Compound & Symmetry & Case & Theory & Remark & Result \\
\hline
ordered Zr0.5Ti0.5B2 & Immm, no. 71 & - & PBEsol+DMFT & - & long-time d-shell moment in the paramagnet (maximum over sites) 0.061 μ_B; max. d-shell μ_inst 1.545 μ_B; ratio of the quasiparticle effective mass to the band mass 1.064 \\
FeIr7 & Fm-3m, no. 225 & 10 GPa & PBEsol+DMFT & not the ground state & long-time d-shell moment in the paramagnet (maximum over sites) 1.268 μ_B; max. d-shell μ_inst 2.200 μ_B; ratio of the quasiparticle effective mass to the band mass 1.394 \\
Co5Al4Si & P4/mmm, no. 123 & - & PBEsol+DMFT & - & long-time d-shell moment in the paramagnet (maximum over sites) 0.247 μ_B; max. d-shell μ_inst 1.325 μ_B; ratio of the quasiparticle effective mass to the band mass 1.452 \\
MnCo & Pmma, no. 51 & 8 GPa & PBEsol+DMFT & - & long-time d-shell moment in the paramagnet (maximum over sites) 0.366 μ_B; max. d-shell μ_inst 2.061 μ_B; ratio of the quasiparticle effective mass to the band mass 1.507 \\
FeRh2Sb & I4/mmm, no. 139 & - & PBEsol+DMFT & - & long-time d-shell moment in the paramagnet (maximum over sites) 2.637 μ_B; max. d-shell μ_inst 2.808 μ_B \\
MnCo3Al2 & P4/mmm & - & PBEsol+DMFT & - & long-time d-shell moment in the paramagnet (maximum over sites) 3.366 μ_B; max. d-shell μ_inst 3.565 μ_B \\
Ta2VPt & P4/mmm & - & PBEsol+DMFT & - & long-time d-shell moment in the paramagnet (maximum over sites) 0.196 μ_B; max. d-shell μ_inst 1.770 μ_B; ratio of the quasiparticle effective mass to the band mass 1.088 \\
RuPdAs & F-43m, no. 216 & - & PBEsol+DMFT & - & long-time d-shell moment in the paramagnet (maximum over sites) 0.129 μ_B; max. d-shell μ_inst 1.509 μ_B; ratio of the quasiparticle effective mass to the band mass 1.183 \\